Computed values

Calculations on Ge<sub>6</sub>S<sub>5</sub>Se [Cm] with r²SCAN+rVV10 (remark: doubtful: the gap is so narrow that the bands may be inverted) yield an electron effective mass of 0.33 m₀.

With TASK, we obtain for InPS3 [C2/m] an electron effective mass of 0.47 m₀.

With r²SCAN, we obtain for Ca<sub>2</sub>Mg<sub>4</sub>S<sub>5</sub>Te [C2/m] (remark: doubtful) an electron effective mass of 0.48 m₀.

With TASK, we obtain for BLaN<sub>2</sub> [R-3m] an electron effective mass of 1.72 m₀.

Calculations on Y2S2Se [Immm] with optB88-vdW yield an electron effective mass of 0.45 m₀.

Calculations on Ba<sub>2</sub>CdO<sub>3</sub> [P-3m1] with r²SCAN yield an electron effective mass of 0.39 m₀.

Calculations on Ba2ZnTe2F2 [P-4m2] with AK13 yield an electron effective mass of 0.41 m₀.

With r²SCAN, we obtain for SrCd5O6 [C2/m] an electron effective mass of 0.21 m₀.

With GGA-PBEsol, we obtain for LiMoNaSe<sub>4</sub> [I-4] an electron effective mass of 1.15 m₀.

With GGA-PBEsol, we obtain for LaLi<sub>2</sub>Te<sub>4</sub>Y [P2/m] (remark: doubtful) an electron effective mass of 0.38 m₀.

Calculations on Rb4Au4Se2TeS [Imm2] with LDA yield an electron effective mass of 0.36 m₀.

Calculations on Br<sub>3</sub>PSr<sub>3</sub> [Pm-3m] with GGA-PBEsol yield an electron effective mass of 0.38 m₀.

Calculations on La3YPd4O10 [Pm] with r²SCAN yield an electron effective mass of 1.32 m₀.

With r²SCAN+D3(BJ), we obtain for AsF<sub>2</sub>O<sub>6</sub>PSe [P3] an electron effective mass of 1.35 m₀.

With HSE, we obtain for Pb<sub>4</sub>S<sub>3</sub>Se<sub>2</sub>Zn [I4mm] an electron effective mass of 0.24 m₀.

Calculations on As<sub>2</sub>Mg<sub>2</sub>PSbSi<sub>2</sub> [C2] with r²SCAN yield an electron effective mass of 0.30 m₀.

Calculations on Rb3OI [Pm-3m] with LDA yield an electron effective mass of 0.25 m₀.

With WC, we obtain for AuBa<sub>2</sub>P [Fm-3m] an electron effective mass of 0.14 m₀.

Calculations on CdLiNaSnTe<sub>4</sub> [I-4] with vdW-DF-cx (remark: doubtful) yield an electron effective mass of 0.24 m₀.

Calculations on MgGeZn2S4 [Pmm2] with GGA-PBEsol yield an electron effective mass of 0.41 m₀.

Calculations on Lu<sub>4</sub>N<sub>2</sub>S<sub>2</sub>Se [C2/m] with GGA-PBEsol yield an electron effective mass of 0.80 m₀.

Calculations on Cd<sub>5</sub>SSe<sub>3</sub>Te [Imm2] with GGA-PBEsol yield an electron effective mass of 0.05 m₀.

With r²SCAN, we obtain for MgTe<sub>5</sub>Zn<sub>4</sub> [I-4] an electron effective mass of 0.13 m₀.

With GGA-PBEsol, we obtain for MgN<sub>4</sub>TiZnZr [P2/m] an electron effective mass of 0.49 m₀.